DFT results

Q: What does LDA give for S3 Ta1 Te1 W1 (#156)?
A: The mean density of states in a window of roughly ±0.2 eV centred on E_F is 0.449 states/eV per atom.